Q: What does rev-vdW-DF2 give for a freestanding sheet of GST124 (bilayer, parallel stacking, Te over Te) (remark: doubtful)?
A: The workfunction is 4.4 eV.

Task: estimate the DFT-PBEsol result for FeCo2Ni (space group P3m1, #156).
Answer: calculated band gap 0.0 eV

Q: What does PBE+D3(BJ) give for a freestanding sheet of ordered In0.5Ga0.5S (180°-twisted bilayer, S-on-S stacking) (remark: doubtful)?
A: The ionisation energy is 5.9 eV.

Task: estimate the DFT-PBEsol result for ordered Mg0.5Zn0.5O (space group Pmc2_1, #26) (remark: doubtful).
Answer: reciprocal of the direction-averaged inverse hole effective mass 0.936 m_0

Task: estimate the MACE-MPA-0 (machine-learned potential) result for NiAuMg2 (space group P4/mmm, #123).
Answer: elastic stiffness coefficient c44 60.36 GPa and ω_max(Γ) of the simulation cell 282.1 cm-1

Task: estimate the LDA (VWN) result for a freestanding sheet of VSSe (parallel bilayer, Se-on-V stacking).
Answer: net magnetization 0.0 μ_B/atom

Q: What does PBE+D3(BJ) give for a sheet of TaS2?
A: The a is 3.312 Å, the average nearest-neighbor distance is 2.472 Å and the height difference Δz between the highest and lowest atoms is 3.135 Å.

Q: What does PET-OMAD-S (machine-learned potential) give for ordered Rb0.5K0.5Cl (space group P4/mmm, #123) (superlattice, 1/1 stacking)?
A: The atomic volume is 28 Å3/atom.